Calculated properties

| crystal | symmetry | case | method | remark | result |
|---|---|---|---|---|---|
| TiTaW2 | Imm2 | - | vdW-DF2 | - | bulk modulus K 193 GPa |
| Y6MnAs2 | P-62m | (10-10) surface, 20.2 Å film | PBEsol | - | work function φ 2.99 eV |
| NbPd2 | Immm | (010) slab, 5.9 Å film | r2SCAN | - | mean nearest-neighbour (NN) spacing 2.754 Å; film thickness (nucleus to nucleus) 3.947 Å; minimum distance between any two atoms 2.717 Å |
| Pd2InAl | P4/mmm | (110) slab, 8.6 Å film | PBEsol | - | electronic DOS in a window of about ±0.2 eV centered on the Fermi energy 0.354 states/eV per atom |
| Cs2MgCdP2 | P-4m2 | Sb-for-Cd substitution (SbCd), 1 in 8 | r2SCAN | - | length of lattice vector a 4.588 Å; lattice parameter c 8.530 Å; ⟨d⟩ from the doped site to its 4 NNs 2.780 Å; volumetric strain based on volume per atom 1.136 % |
| RbScO2 | - | (110)-oriented slab, about 10 Å thick (on the ordered crystal's own axes), with K for the outermost Rb | LDA | - | conduction band minimum below the vacuum level 1.96 eV |
| Rb3AsS4 | I-43m | - | r2SCAN | - | average electron effective mass 0.89 m_e |
| ScV2B6 | P6/mmm | - | r2SCAN | - | formation energy -0.82 eV atom⁻¹ |
| Y8C4Bi | C2/m | (110) slab, 10.4 Å film | r2SCAN+D3(BJ)-ATM+SOC | - | work function φ 2.74 eV |
| MgC2 | P4_2/mnm | Ge-for-Mg substitution (GeMg), 1 in 16 | DD-PBE0 | - | calculated largest eigenvalue gap in the neighborhood of the Fermi level 2.804 eV; calculated electronic gap between occupied and empty levels 2.804 eV |
| Sc3Cu4Si2 | P-62m | neutral vacancy on the Si sublattice (VSi), 27-atom cell, from the pure elements | HSE06 | doubtful: it includes the strain energy of another functional's geometry | E_form 2.43 eV |
| La4IrPdTe2 | P2/m | neutral antisite Pd on the Te sublattice (PdTe) (site 2 of 2), 32-atom cell | HSE06 | - | electronic DOS in a window of about ±0.4 eV centered on the Fermi energy 0.507 states/eV per atom |
| LaLuCu2O5 | Cm | - | N12 | - | electronic DOS in a window of about ±0.4 eV centered on the Fermi energy 0.245 states/eV per atom |
| TlFeBr4 | Pnna | (001) slab, 5.1 Å film | SevenNet-0 (machine-learned potential) | not the ground state | surface energy γ 0.03 J/m^2 |
| Cd4ZnS4Te | Imm2 | (100) surface, 8.3 Å film | r2SCAN+rVV10 | - | surface energy γ 0.49 J/m^2 |
| CsVSSe2 | P-1 | (100) slab, 10.9 Å film | PBEsol | - | conduction band minimum below the vacuum level 3.84 eV |
| Ir2As2TeSe | P21 | - | vdW-DF2 | - | cell volume per atom 21.5 Å3/atom |
| RaO | P6_3/mmc | (11-20) slab, 3.9 Å film | r2SCAN | - | surface energy γ 0.31 J/m^2 |
| CsIF | I4/mmm | (110) slab, 9.3 Å film | HSE12 | - | calculated E_g^dir 3.727 eV |
| La2Ir2Pt2P3 | I-4m2 | (100) slab, 6.1 Å film | HSE06 | - | work function φ 4.07 eV |
| Hf3ZrC2N2 | R3m | (11-20) slab, 8.1 Å film | r2SCAN+SOC | doubtful: it includes the strain energy of another functional's geometry | surface energy γ 3.33 J/m^2 |
| K2NiF4-type Sr2CrO4 | - | (001) slab, 6.3 Å film | SevenNet-l3i5 (machine-learned potential) | - | surface energy γ 0.52 J/m^2 |
| Ti3MoAl2 | P-3m1 | - | EAM (force field) | - | wavenumber of the lowest-lying optical phonon at the Brillouin zone centre (negative if imaginary) 101.3 cm-1 |
| 2H-WTe2 | - | Zn-for-W substitution (ZnW), 1 in 8 | PBEsol | doubtful: it includes the strain energy of another functional's geometry | substitution energy 2.06 eV |
| CoNi2Cu5 | R3m | (11-20) slab, 5.0 Å film | r2SCAN | - | work function φ 4.36 eV |
| Ti2Al | - | (010) film, about 9 Å thick | HISS | - | electronic DOS in a window of about ±0.2 eV centered on the Fermi energy 0.616 states/eV per atom |
| Ni4Bi2Sb2As3P | P1 | - | HSE06 | doubtful: it includes the strain energy of another functional's geometry | ΔH_mix relative to Ni2BiSbAs2 (P21) and Ni2BiSbP2 (P21) 1.097 meV atom⁻¹ |
| Ge2Si13C | Cm | neutral Si vacancy (site 10 of 13), 32-atom cell | r2SCAN | doubtful: a label or description may not fit the structure that was computed | electronic DOS in a window of about ±0.4 eV centered on the Fermi energy 0.155 states/eV per atom |
| Mo10B5C | Cmme | middle pair | PBEsol | - | electronic DOS in a window of about ±0.4 eV centered on the Fermi energy 0.541 states/eV per atom |
| Mg6Sn5Bi | Immm | (001) slab, 21.7 Å film | HSE06 | - | electronic DOS in a window of about ±0.2 eV centered on the Fermi energy 0.428 states/eV per atom |
| La3Au8In3 | C2/m | neutral In-on-La antisite (18-fold site), 28-atom cell | PBEsol | - | electronic DOS in a window of about ±0.4 eV centered on the Fermi energy 0.480 states/eV per atom |
| K2HgGeSe4 | I-42m | (100) surface, 4.0 Å film | HSE06 | - | mean nearest-neighbour (NN) spacing 2.677 Å; film thickness (nucleus to nucleus) 2.472 Å; minimum distance between any two atoms 2.388 Å |